1. neutral B atom interacting with a neutral Mg atom in vacuum, lowest electronic state found, relative to the separate atoms: scalar-relativistic PBE0 (remark: not checked against measurements) interaction energy at a separation of 1.3 Å 8.423 eV, interaction energy at a separation of 1.4 Å 5.677 eV, interaction energy at a separation of 1.5 Å 3.642 eV, interaction energy at a separation of 1.6 Å 2.195 eV, interaction energy at a separation of 1.8 Å 0.582 eV, interaction energy at a separation of 2 Å -0.235 eV
2. θ-Al2O3 in C2/m, No. 12, vacant O site, charge +1, spin 1/2, on the O site with 3 Al at a mean 1.83 Å, about Cs symmetry, nucleus: O with 3 Al at 1.75 to 1.89 Å, 3.18 Å from the atom with the most spin, mean of 2 alike: PBEsol on HSE06 geometries (remark: this charge is never the stable one) ¹⁷O isotropic hyperfine coupling constant -10.6 MHz, uniaxial hyperfine constant b of the oxygen-17 nucleus (A∥ = a + 2b) -2.31 MHz, ¹⁷O quadrupole coupling constant 2.50 MHz, integrated spin magnetization in the atom's Voronoi volume 0.027 electrons